{"compound": "InBN₂", "space_group": "P6̄m2", "method": "DFT-LDA", "average DOS within approximately ±0.4 eV of the Fermi level [states/eV per atom]": 0.302}
{"compound": "TiNbO₄", "space_group": "I4̄m2", "method": "DFT-LDA", "volume [Å³/atom]": 11.8}